Relaxed structures from a DFT study of these cases:
- O on N's site with added H near the interface of Al2O3 on GaN(0001)
- O on N's site near the interface of Al2O3 on GaN(0001)

They can include metastable forms and reference structures, such as a clean host or a free molecule. Learned potentials proposed many of the starting structures, and made any amorphous part.

A periodic cell (Al52Ga75H5N74O80, charge +2), relaxed in r2SCAN:
286
Lattice="11.4785 0 0 -0.4415 11.47 0 -0.3313 -0.3754 23.6772" pbc="T T T"
N 7.857 5.497 0.038
N 0.793 10.088 0.039
N 8.737 2.46 0.106
N 2.525 4.005 0.065
N 10.949 4.786 0.115
N 6.961 8.553 0.149
N 6.537 0.173 0.223
N 0.334 1.691 0.181
N 4.748 6.263 0.169
N 3.904 9.363 0.181
N 1.682 7.063 0.264
N 10.041 7.833 0.299
N 9.151 10.893 0.277
Ga 5.158 1.485 0.653
Ga 2.158 2.195 0.677
Ga 7.35 3.737 0.658
Ga 4.311 4.463 0.73
Ga 2.548 10.631 0.719
Ga 8.296 0.735 0.834
Ga 10.47 3.009 0.751
Ga 1.22 5.232 0.771
Ga 9.57 6 0.784
Ga 6.557 6.749 0.757
Ga 3.49 7.576 0.793
Ga 0.335 8.363 0.814
Ga 5.669 9.831 0.806
Ga 10.961 11.343 0.774
Ga 8.677 9.091 0.869
N 5.185 1.442 2.655
N 2.109 2.204 2.663
N 10.501 2.976 2.714
N 7.395 3.729 2.67
N 4.305 4.488 2.706
N 1.225 5.262 2.745
N 9.608 6.013 2.747
N 6.529 6.788 2.728
N 2.545 10.627 2.695
N 10.948 11.382 2.727
N 8.286 0.695 2.769
N 3.441 7.564 2.759
N 0.353 8.332 2.784
N 8.718 9.095 2.801
N 5.647 9.857 2.753
Ga 6.507 0.189 3.348
Ga 3.435 0.943 3.319
Ga 0.351 1.704 3.338
Ga 5.642 3.212 3.314
Ga 2.555 3.969 3.335
Ga 7.835 5.494 3.342
Ga 4.77 6.262 3.332
Ga 1.679 7.04 3.269
Ga 3.872 9.369 3.343
Ga 8.723 2.486 3.353
Ga 10.931 4.748 3.366
Ga 10.037 7.799 3.352
Ga 6.951 8.569 3.386
Ga 0.8 10.138 3.354
Ga 9.174 10.889 3.377
N 6.516 0.181 5.305
N 3.424 0.938 5.291
N 0.346 1.697 5.308
N 8.741 2.471 5.318
N 5.642 3.222 5.284
N 2.542 3.991 5.308
N 10.945 4.764 5.336
N 7.846 5.514 5.306
N 4.75 6.282 5.298
O 1.669 7.044 5.319
N 10.065 7.802 5.321
N 6.961 8.583 5.338
N 3.855 9.353 5.307
N 0.797 10.127 5.314
N 9.183 10.878 5.336
Ga 5.188 1.447 5.936
Ga 7.403 3.731 5.943
Ga 4.323 4.487 5.921
Ga 6.536 6.791 5.941
Ga 0.306 8.399 5.87
Ga 5.64 9.877 5.945
Ga 11.376 -0.07 5.972
Ga 8.284 0.683 5.951
Ga 2.103 2.19 5.963
Ga 10.499 2.958 5.97
Ga 1.211 5.176 6.001
Ga 9.594 6.02 5.957
Ga 3.514 7.585 5.951
Ga 8.73 9.097 5.955
Ga 2.553 10.641 5.958
H -0.024 7.211 7.651
N 0.346 8.158 7.84
N -0.087 -0.125 7.933
N 8.287 0.668 7.906
N 5.163 1.437 7.883
N 2.087 2.185 7.923
N 10.518 2.95 7.932
N 7.41 3.731 7.895
N 4.312 4.501 7.863
N 1.224 5.269 7.947
N 9.612 6.032 7.919
N 6.549 6.809 7.886
N 3.455 7.565 7.875
N 8.73 9.105 7.912
N 5.616 9.886 7.891
N 2.505 10.594 7.909
Ga 8.732 2.446 8.545
Ga 5.631 3.217 8.505
Ga 2.581 3.953 8.545
Ga 4.796 6.274 8.495
Ga 6.938 8.62 8.523
Ga 3.867 9.366 8.545
Ga 6.505 0.204 8.558
Ga 3.42 0.922 8.58
Ga 0.34 1.664 8.63
Ga 10.895 4.734 8.604
Ga 7.829 5.506 8.565
Ga 1.803 7.001 8.64
Ga 9.17 10.887 8.591
Ga 9.871 7.795 8.684
Ga 0.789 10.148 8.651
N 5.625 3.242 10.426
N 4.779 6.314 10.408
N 6.976 8.664 10.448
N 6.478 0.248 10.499
N 3.389 0.905 10.525
N 8.739 2.446 10.476
N 2.598 3.964 10.492
N 7.812 5.527 10.52
N 3.847 9.365 10.47
N 9.207 10.88 10.528
N 0.337 1.617 10.613
N 10.875 4.738 10.559
N 1.706 7.018 10.569
N 10.047 7.752 10.571
N 0.785 9.988 10.562
Ga 1.225 5.194 11.024
Ga 7.386 3.707 11.053
Ga 4.377 4.546 11.076
Ga 6.509 6.863 11.089
Ga 3.506 7.586 11.111
Ga 8.741 9.124 11.141
Ga 5.622 9.927 11.078
Ga 8.266 0.67 11.188
Ga 5.133 1.513 11.175
Ga 2.116 2.195 11.194
Ga 10.471 2.913 11.159
Ga 2.536 10.595 11.214
Ga 9.525 5.998 11.311
Ga 0.331 8.217 11.275
Ga -0.527 11.261 11.318
H 8.302 0.588 12.718
O 1.11 5.021 12.841
O 6.588 7.394 12.841
O 4.747 1.948 12.943
O 7.316 3.345 12.864
O 4.795 4.783 12.903
O 3.895 7.514 12.896
O 9.069 8.956 12.943
O 5.311 10.017 12.879
O 1.834 2.437 13.015
O 10.4 3.001 13.08
O 9.038 6.122 13.144
O 0.225 7.827 13.147
O -0.247 10.688 13.089
O 2.539 10.803 13.074
Al 5.609 3.303 13.75
Al 8.14 7.662 13.696
Al 0.525 3.577 13.799
Al 5.298 8.411 13.825
Al 8.725 2.903 13.898
Al 4.057 6.067 13.917
Al 0.856 6.371 13.953
Al 4.135 10.928 13.965
Al 10.565 9.187 14.103
Al 1.133 11.099 14.321
Al 2.885 2.367 14.471
O 8.673 1.325 14.745
O 2.455 6.184 14.745
O -0.262 5.223 14.84
Al 9.363 5.733 14.933
O 6.964 8.634 14.859
O 5.565 0.486 15.004
O 4.136 3.588 14.977
O 4.255 9.443 14.98
O 5.088 6.868 15.071
O 9.646 7.628 15.101
O 3.099 0.697 15.162
O 0.449 0.751 15.207
O 6.674 2.98 15.213
O 8.978 4.026 15.182
O 0.701 9.566 15.218
O 9.447 10.256 15.226
O 1.407 3.11 15.326
Al 10.168 0.513 15.386
Al 7.049 1.178 15.595
O 7.542 5.961 15.653
Al 7.962 9.654 15.948
Al 6.505 7.33 16.14
Al 7.458 4.234 16.28
Al 4.531 0.849 16.499
Al 2.467 6.52 16.484
Al 0.658 2.012 16.637
Al -0.109 5.14 16.649
O 7.263 11.106 16.569
Al 4.328 3.963 16.71
Al 4.094 9.186 16.672
O 10.345 1.532 16.813
O 0.756 6.644 16.799
O 2.64 8.225 16.845
Al 0.963 8.982 16.873
O 9.756 5.837 16.96
Al 9.602 7.618 17.038
O 7.961 8.284 17.088
O 6.164 1.462 17.207
O 3.811 2.363 17.26
O 5.908 4.533 17.345
O 3.198 5.207 17.401
O 5.34 8.072 17.359
O 10.741 8.912 17.433
O 0.114 3.634 17.502
O 3.998 10.775 17.472
O 8.499 3.84 17.767
Al 9.517 2.458 18.029
Al 7.137 0.371 18.086
O 1.531 1.41 18.125
O 1.54 9.824 18.452
Al 9.057 5.367 18.703
O 8.493 1.182 18.76
Al 3.279 2.309 18.947
O 9.682 7.213 19.006
Al 5.07 7.682 19.068
Al 10.279 9.335 19.107
Al 1.544 -0.036 19.18
Al 5.882 4.636 19.173
O 5.912 10.798 19.263
O -0.625 11.046 19.289
Al 0.317 3.484 19.371
O 2.147 3.676 19.385
Al 2.918 5.328 19.37
O 4.638 6.012 19.408
O 1.648 6.643 19.429
O 3.745 8.817 19.442
O 8.691 10.131 19.38
Al 4.101 10.657 19.372
O 10.559 2.222 19.471
O 10.697 4.964 19.465
O 3.393 0.597 19.603
Al 1.936 8.447 19.644
Al 9.872 0.519 19.683
O 4.807 3.265 19.654
O 7.52 5.208 19.7
Al -0.214 6.677 19.831
O 6.499 8.093 19.942
Al 7.118 9.685 19.867
O 0.099 8.512 20.083
O 1.58 -0.294 21.13
O 6.726 2.076 21.342
O 0.526 3.615 21.31
O 3.03 5.157 21.304
O 3.98 10.624 21.333
O 9.334 0.642 21.415
Al 5.234 2.935 21.526
O 5.795 4.766 21.536
O 2.031 8.633 21.473
O 3.409 2.286 21.554
O 8.951 3.859 21.577
Al 7.591 5.13 21.631
O 10.784 6.325 21.572
O 7.238 9.759 21.64
Al 3.161 0.458 21.659
O 8.018 6.917 21.731
O 4.83 7.638 21.747
Al 2.232 3.643 21.832
O 10.026 9.265 21.758
Al 0.471 9.586 21.755
Al 8.342 2.135 21.89
Al 10.6 4.519 21.895
Al 6.629 8.068 21.879
Al 4.474 5.894 21.976
Al 3.661 8.998 21.992
Al 9.622 7.53 22.143
Al 8.762 10.483 22.129
H -0.021 1.3 22.836
H 6.242 -0.232 22.878
H 1.346 6.718 22.92
N 3.09 0.512 23.644
N 5.26 2.864 23.648

A periodic cell (Al52Ga75H5N74O80, charge +2), relaxed in r2SCAN:
286
Lattice="11.4785 0 0 -0.4415 11.47 0 -0.3313 -0.3754 23.6772" pbc="T T T"
N 0.793 10.091 0.035
N 8.739 2.458 0.108
N 2.525 4.004 0.067
N 10.944 4.797 0.132
N 7.846 5.493 0.073
N 6.541 0.172 0.224
N 0.334 1.691 0.183
N 4.738 6.265 0.164
N 6.963 8.554 0.155
N 3.907 9.37 0.182
N 1.682 7.067 0.253
N 10.04 7.823 0.316
N 9.153 10.89 0.282
Ga 5.153 1.475 0.647
Ga 7.34 3.72 0.633
Ga 2.16 2.194 0.68
Ga 10.474 3.009 0.749
Ga 4.309 4.464 0.726
Ga 6.537 6.757 0.74
Ga 2.546 10.632 0.723
Ga 8.299 0.732 0.838
Ga 1.232 5.24 0.766
Ga 9.554 5.997 0.775
Ga 3.483 7.585 0.787
Ga 0.344 8.37 0.809
Ga 5.67 9.832 0.811
Ga 10.964 11.341 0.781
Ga 8.679 9.092 0.875
N 5.179 1.414 2.649
N 2.116 2.205 2.664
N 10.512 2.977 2.714
N 7.37 3.675 2.656
N 4.325 4.488 2.706
N 1.287 5.271 2.737
N 6.476 6.814 2.717
N 2.552 10.631 2.697
N 10.958 11.377 2.733
N 8.292 0.7 2.772
N 9.8 6.074 2.767
N 3.424 7.586 2.753
N 0.394 8.364 2.768
N 8.727 9.1 2.807
N 5.658 9.854 2.757
Ga 3.431 0.933 3.334
Ga 5.598 3.154 3.326
Ga 2.581 3.959 3.348
Ga 4.697 6.284 3.346
Ga 1.678 7.058 3.305
Ga 6.516 0.183 3.361
Ga 0.364 1.691 3.35
Ga 8.743 2.478 3.374
Ga 11.059 4.694 3.382
Ga 7.431 5.375 3.41
Ga 10.118 7.914 3.39
Ga 6.962 8.584 3.409
Ga 3.878 9.381 3.359
Ga 0.821 10.148 3.393
Ga 9.182 10.902 3.393
H 9.199 5.879 3.568
N 6.523 0.183 5.311
N 3.428 0.939 5.296
N 0.356 1.696 5.31
N 8.75 2.472 5.323
N 5.646 3.223 5.285
N 2.547 3.995 5.31
N 10.957 4.758 5.327
N 7.839 5.511 5.281
N 4.747 6.289 5.3
O 1.668 7.044 5.329
N 10.079 7.806 5.331
N 6.971 8.586 5.345
N 3.862 9.357 5.313
N 0.798 10.102 5.339
N 9.194 10.881 5.34
Ga 4.324 4.491 5.94
Ga -0.086 -0.074 6
Ga 8.294 0.677 5.969
Ga 5.19 1.442 5.958
Ga 2.111 2.193 5.982
Ga 10.513 2.951 5.99
Ga 7.41 3.71 5.974
Ga 1.219 5.186 6.025
Ga 9.621 6.025 5.98
Ga 6.527 6.811 5.969
Ga 3.506 7.596 5.979
Ga 0.299 8.384 6.025
Ga 8.743 9.103 5.985
Ga 5.643 9.88 5.966
Ga 2.553 10.641 5.988
N -0.068 -0.097 7.946
N 8.299 0.667 7.912
N 5.18 1.449 7.894
N 2.101 2.202 7.932
N 10.526 2.953 7.937
N 7.42 3.738 7.902
N 4.319 4.51 7.869
N 1.223 5.267 7.949
N 9.605 6.018 7.906
N 6.543 6.811 7.892
N 3.421 7.57 7.889
N 0.356 8.306 7.935
N 8.772 9.088 7.921
N 5.635 9.878 7.902
N 2.537 10.629 7.923
Ga 5.639 3.228 8.518
Ga 4.773 6.293 8.504
Ga 6.982 8.619 8.529
Ga 6.517 0.203 8.566
Ga 3.428 0.934 8.596
Ga 0.355 1.667 8.643
Ga 8.744 2.446 8.555
Ga 2.582 3.972 8.56
Ga 10.9 4.744 8.596
Ga 7.841 5.524 8.574
Ga 1.682 7.056 8.598
Ga 10.063 7.785 8.602
Ga 3.868 9.371 8.555
Ga 0.798 10.091 8.632
Ga 9.2 10.88 8.591
N 5.636 3.255 10.432
N 4.784 6.323 10.412
N 6.994 8.666 10.449
N 6.492 0.25 10.503
N 3.403 0.925 10.54
N 8.746 2.452 10.481
N 2.604 3.977 10.505
N 7.819 5.534 10.521
N 10.075 7.752 10.539
N 3.857 9.374 10.48
N 9.223 10.886 10.527
N 0.351 1.636 10.626
N 10.881 4.745 10.552
N 1.702 7.03 10.557
N 0.805 10.017 10.58
Ga 1.229 5.216 11.017
Ga 7.398 3.718 11.06
Ga 4.384 4.557 11.08
Ga 6.515 6.869 11.084
Ga 3.495 7.59 11.1
Ga 8.777 9.112 11.104
Ga 5.639 9.924 11.071
Ga 8.284 0.668 11.188
Ga 5.151 1.52 11.178
Ga 2.128 2.212 11.215
Ga 10.48 2.927 11.156
Ga 2.542 10.612 11.219
Ga 9.539 6.021 11.289
Ga 0.342 8.238 11.268
Ga -0.507 11.272 11.313
H 8.317 0.607 12.719
O 1.106 5.038 12.839
O 6.592 7.393 12.839
O 4.787 1.945 12.943
O 7.323 3.366 12.875
O 4.788 4.786 12.91
O 3.89 7.51 12.892
O 9.085 8.965 12.925
O 5.337 10.004 12.878
O 1.836 2.461 13.043
O 10.399 3.011 13.081
O 9.04 6.133 13.132
O -0.241 10.716 13.1
O 2.56 10.835 13.091
O 0.232 7.856 13.159
Al 5.609 3.312 13.748
Al 8.15 7.678 13.675
Al 0.512 3.6 13.799
Al 5.303 8.392 13.815
Al 8.731 2.905 13.894
Al 4.041 6.068 13.921
Al 0.849 6.387 13.947
Al 4.168 10.906 13.944
Al 10.577 9.209 14.083
Al 1.14 11.139 14.321
Al 2.848 2.402 14.522
O 8.662 1.333 14.753
O -0.279 5.236 14.829
O 2.441 6.197 14.759
Al 9.35 5.737 14.914
O 6.971 8.629 14.856
O 5.544 0.479 15.009
O 4.121 3.608 14.985
O 4.257 9.43 14.973
O 5.09 6.864 15.067
O 9.651 7.626 15.1
O 3.057 0.743 15.209
O 0.43 0.781 15.199
O 6.658 2.984 15.224
O 8.982 4.023 15.188
O 0.714 9.614 15.23
O 9.448 10.253 15.225
Al 10.154 0.511 15.382
O 1.367 3.149 15.358
Al 7.032 1.18 15.593
O 7.542 5.954 15.654
Al 7.962 9.652 15.947
Al 6.508 7.326 16.131
Al 7.463 4.231 16.283
Al 4.507 0.849 16.496
Al 2.439 6.508 16.502
Al 0.631 1.999 16.643
Al -0.136 5.095 16.634
O 7.257 11.104 16.566
Al 4.335 3.971 16.715
Al 4.083 9.173 16.662
O 10.329 1.483 16.842
O 0.751 6.555 16.862
O 2.611 8.225 16.855
Al 0.978 9.066 16.885
O 9.745 5.832 16.973
Al 9.619 7.616 17.016
O 7.973 8.283 17.089
O 6.148 1.454 17.208
O 3.808 2.376 17.267
O 5.913 4.54 17.352
O 3.215 5.216 17.421
O 5.336 8.066 17.356
O 10.764 8.904 17.436
O 0.035 3.596 17.523
O 3.982 10.765 17.465
O 8.494 3.833 17.778
Al 9.528 2.459 18.037
Al 7.133 0.373 18.081
O 1.52 1.418 18.137
O 1.553 9.85 18.472
Al 9.059 5.37 18.699
O 8.483 1.185 18.77
Al 3.265 2.314 18.944
O 9.692 7.225 19.02
Al 5.071 7.682 19.064
Al 10.269 9.313 19.109
Al 1.53 -0.024 19.199
Al 5.882 4.639 19.168
O 5.904 10.796 19.258
O -0.632 11.032 19.296
Al 0.301 3.474 19.386
O 2.131 3.68 19.387
Al 2.918 5.328 19.37
O 4.643 6.015 19.433
O 3.747 8.816 19.447
O 8.686 10.126 19.387
Al 4.091 10.658 19.358
O 10.548 2.209 19.501
O 10.687 4.959 19.498
O 1.656 6.647 19.454
O 3.39 0.605 19.607
Al 1.939 8.45 19.648
Al 9.861 0.506 19.681
O 4.801 3.277 19.661
O 7.519 5.211 19.704
Al -0.205 6.677 19.831
O 6.499 8.091 19.947
Al 7.109 9.688 19.867
O 0.105 8.518 20.091
O 1.573 -0.282 21.137
O 0.522 3.608 21.328
O 3.029 5.151 21.307
O 3.981 10.63 21.332
O 9.328 0.635 21.42
O 6.726 2.085 21.351
Al 5.228 2.938 21.519
O 2.034 8.644 21.478
O 3.408 2.288 21.559
O 8.947 3.865 21.595
O 5.8 4.768 21.556
Al 7.59 5.129 21.614
O 10.793 6.332 21.584
O 7.232 9.759 21.644
Al 3.162 0.46 21.654
O 8.017 6.91 21.747
Al 0.47 9.589 21.75
Al 2.231 3.641 21.834
O 4.831 7.643 21.757
O 10.022 9.257 21.769
Al 8.346 2.131 21.885
Al 10.599 4.528 21.892
Al 6.629 8.068 21.878
Al 4.471 5.899 21.964
Al 3.664 9.007 21.991
Al 8.759 10.478 22.132
Al 9.624 7.527 22.151
H -0.017 1.295 22.838
H 6.248 -0.236 22.879
H 1.345 6.722 22.908
N 3.087 0.511 23.643
N 5.251 2.857 23.649

A periodic cell (Al52Ga75H5N74O80, charge +1, net moment 1 μB), relaxed in r2SCAN:
286
Lattice="11.4785 0 0 -0.4415 11.47 0 -0.3313 -0.3754 23.6772" pbc="T T T"
N 7.854 5.497 0.035
N 0.794 10.096 0.03
N 8.738 2.458 0.108
N 2.529 4.002 0.066
N 10.949 4.787 0.11
N 6.538 0.172 0.229
N 0.335 1.691 0.187
N 4.744 6.265 0.174
N 6.962 8.554 0.152
N 3.903 9.363 0.191
N 1.682 7.064 0.252
N 10.041 7.835 0.289
N 9.153 10.89 0.283
Ga 5.16 1.484 0.664
Ga 2.159 2.193 0.688
Ga 7.352 3.737 0.665
Ga 4.312 4.464 0.74
Ga 2.545 10.631 0.733
Ga 8.298 0.734 0.844
Ga 10.472 3.011 0.757
Ga 1.223 5.234 0.764
Ga 9.569 6.003 0.781
Ga 6.554 6.75 0.766
Ga 3.482 7.574 0.811
Ga 0.337 8.368 0.803
Ga 5.669 9.829 0.819
Ga 10.963 11.342 0.787
Ga 8.681 9.087 0.879
N 5.187 1.442 2.66
N 2.113 2.2 2.667
N 10.502 2.976 2.716
N 7.395 3.727 2.672
N 4.311 4.488 2.711
N 1.243 5.243 2.721
N 9.591 6.011 2.732
N 6.522 6.789 2.732
N 2.543 10.627 2.705
N 10.952 11.381 2.736
N 8.288 0.692 2.775
N 3.422 7.56 2.773
N 0.356 8.359 2.751
N 8.722 9.091 2.808
N 5.646 9.854 2.761
Ga 3.437 0.94 3.334
Ga 5.644 3.211 3.326
Ga 2.561 3.964 3.344
Ga 4.761 6.266 3.349
Ga 1.649 7.039 3.301
Ga 6.508 0.187 3.361
Ga 0.353 1.703 3.35
Ga 8.726 2.485 3.362
Ga 10.934 4.752 3.368
Ga 7.829 5.494 3.351
Ga 10.052 7.799 3.372
Ga 6.954 8.568 3.399
Ga 3.868 9.365 3.361
Ga 0.8 10.134 3.388
Ga 9.178 10.887 3.392
H -0.065 6.541 4.226
N 6.517 0.182 5.313
N 3.425 0.938 5.298
N 0.352 1.69 5.313
N 8.739 2.469 5.322
N 5.643 3.224 5.29
N 2.541 3.995 5.311
N 7.848 5.514 5.308
N 4.753 6.286 5.307
N 6.962 8.585 5.345
N 3.86 9.358 5.318
N 0.793 10.096 5.338
N 9.187 10.882 5.343
N 10.941 4.739 5.351
O 1.704 7.052 5.376
N 10.058 7.81 5.351
Ga 5.189 1.448 5.95
Ga 4.323 4.493 5.932
Ga 11.388 -0.081 5.994
Ga 8.287 0.681 5.963
Ga 2.106 2.194 5.976
Ga 10.5 2.937 5.988
Ga 7.406 3.733 5.954
Ga 1.211 5.181 6.023
Ga 9.596 6.016 5.982
Ga 6.539 6.792 5.953
Ga 3.519 7.592 5.981
Ga 0.292 8.378 6.022
Ga 8.727 9.106 5.983
Ga 5.641 9.878 5.961
Ga 2.549 10.638 5.981
N -0.071 -0.101 7.946
N 8.294 0.666 7.913
N 5.176 1.448 7.893
N 2.097 2.201 7.932
N 10.521 2.947 7.943
N 7.416 3.737 7.901
N 4.315 4.509 7.87
N 9.606 6.017 7.922
N 6.541 6.811 7.893
N 3.424 7.571 7.897
N 0.353 8.305 7.938
N 8.766 9.089 7.926
N 5.631 9.879 7.903
N 2.533 10.628 7.923
N 1.22 5.264 7.954
Ga 8.736 2.447 8.55
Ga 5.638 3.229 8.51
Ga 4.775 6.292 8.5
Ga 6.977 8.615 8.524
Ga 6.513 0.202 8.56
Ga 3.426 0.932 8.589
Ga 0.351 1.664 8.638
Ga 2.58 3.971 8.555
Ga 10.897 4.742 8.592
Ga 7.839 5.523 8.568
Ga 1.681 7.055 8.59
Ga 10.059 7.783 8.598
Ga 3.866 9.37 8.551
Ga 0.794 10.088 8.626
Ga 9.195 10.88 8.586
N 5.632 3.253 10.431
N 4.782 6.321 10.413
N 6.989 8.665 10.449
N 6.488 0.25 10.502
N 3.4 0.924 10.538
N 8.742 2.45 10.482
N 2.601 3.975 10.504
N 7.815 5.532 10.523
N 10.072 7.752 10.541
N 3.854 9.374 10.481
N 9.219 10.886 10.527
N 0.347 1.633 10.626
N 10.878 4.742 10.555
N 1.699 7.028 10.557
N 0.802 10.016 10.579
Ga 1.226 5.214 11.013
Ga 7.394 3.717 11.056
Ga 4.38 4.556 11.076
Ga 6.513 6.869 11.08
Ga 3.492 7.588 11.095
Ga 8.773 9.11 11.1
Ga 5.635 9.924 11.068
Ga 8.28 0.667 11.185
Ga 5.147 1.52 11.174
Ga 2.125 2.21 11.208
Ga 10.476 2.924 11.151
Ga 2.539 10.611 11.214
Ga 9.536 6.019 11.284
Ga 0.339 8.236 11.264
Ga -0.51 11.27 11.308
H 8.309 0.604 12.716
O 1.105 5.034 12.838
O 6.587 7.391 12.838
O 4.784 1.942 12.944
O 7.318 3.366 12.874
O 4.78 4.783 12.912
O 3.885 7.512 12.89
O 9.079 8.964 12.924
O 5.333 10.005 12.878
O 1.836 2.457 13.039
O 10.397 3.007 13.082
O 9.038 6.132 13.134
O -0.245 10.711 13.097
O 2.556 10.834 13.089
O 0.229 7.853 13.16
Al 5.606 3.31 13.747
Al 8.145 7.675 13.671
Al 0.513 3.595 13.796
Al 5.299 8.393 13.812
Al 8.728 2.905 13.891
Al 4.037 6.07 13.919
Al 0.845 6.383 13.945
Al 4.163 10.907 13.944
Al 10.572 9.204 14.08
Al 1.136 11.136 14.314
Al 2.851 2.399 14.517
O 8.658 1.331 14.749
O -0.282 5.233 14.829
O 2.437 6.198 14.758
Al 9.346 5.737 14.916
O 6.968 8.629 14.855
O 5.543 0.478 15.01
O 4.123 3.601 14.989
O 4.253 9.43 14.973
O 5.086 6.864 15.064
O 9.65 7.627 15.101
O 3.057 0.74 15.207
O 0.427 0.781 15.189
O 6.657 2.982 15.224
O 8.978 4.022 15.185
O 0.712 9.615 15.23
O 9.445 10.252 15.221
Al 10.151 0.509 15.375
O 1.37 3.144 15.353
Al 7.03 1.179 15.592
O 7.535 5.951 15.651
Al 7.961 9.649 15.946
Al 6.505 7.325 16.129
Al 7.46 4.229 16.285
Al 4.506 0.848 16.498
Al 2.433 6.506 16.502
Al 0.632 1.993 16.638
Al -0.144 5.091 16.635
O 7.256 11.101 16.564
Al 4.337 3.969 16.719
Al 4.079 9.171 16.663
O 10.328 1.476 16.835
O 2.603 8.225 16.848
O 0.746 6.547 16.868
Al 0.975 9.075 16.886
O 9.738 5.831 16.965
Al 9.618 7.616 17.021
O 7.97 8.278 17.085
O 6.149 1.451 17.208
O 3.81 2.372 17.273
O 5.915 4.534 17.358
O 3.216 5.216 17.413
O 5.333 8.065 17.352
O 10.761 8.909 17.435
O 0.029 3.586 17.512
O 3.982 10.763 17.463
O 8.498 3.829 17.774
Al 9.537 2.46 18.032
Al 7.138 0.372 18.082
O 1.513 1.408 18.126
O 1.552 9.853 18.47
Al 9.057 5.367 18.699
O 8.487 1.188 18.765
Al 3.288 2.319 18.959
O 9.693 7.226 19.009
Al 5.069 7.682 19.063
Al 10.268 9.314 19.114
Al 1.531 -0.021 19.2
Al 5.885 4.641 19.184
O 5.904 10.799 19.257
O -0.632 11.03 19.304
Al 0.309 3.473 19.38
O 2.137 3.68 19.369
Al 2.922 5.327 19.371
O 4.643 6.015 19.419
O 3.744 8.816 19.433
O 8.68 10.127 19.367
Al 4.09 10.656 19.361
O 10.556 2.207 19.495
O 10.696 4.961 19.47
O 1.663 6.646 19.451
O 3.393 0.605 19.603
Al 1.94 8.45 19.648
Al 9.861 0.507 19.681
O 4.806 3.273 19.663
O 7.524 5.212 19.703
Al -0.202 6.674 19.822
O 6.494 8.097 19.943
Al 7.109 9.69 19.868
O 0.109 8.512 20.082
O 1.578 -0.279 21.135
O 6.725 2.08 21.345
O 0.529 3.616 21.312
O 3.035 5.148 21.305
O 3.977 10.623 21.331
O 9.324 0.635 21.416
Al 5.235 2.939 21.538
O 5.796 4.77 21.538
O 2.034 8.647 21.474
O 3.408 2.287 21.553
O 8.951 3.858 21.578
Al 7.592 5.132 21.638
O 10.786 6.326 21.565
O 7.235 9.761 21.641
Al 3.164 0.459 21.666
O 8.016 6.92 21.728
O 10.022 9.266 21.746
Al 2.233 3.642 21.844
O 4.827 7.642 21.751
Al 0.47 9.595 21.753
Al 8.342 2.134 21.893
Al 10.6 4.521 21.893
Al 6.627 8.07 21.885
Al 4.472 5.897 21.982
Al 3.661 9.003 22.006
Al 9.623 7.53 22.136
Al 8.76 10.481 22.138
H -0.018 1.295 22.842
H 6.243 -0.234 22.885
H 1.357 6.72 22.908
N 3.092 0.512 23.648
N 5.259 2.864 23.65
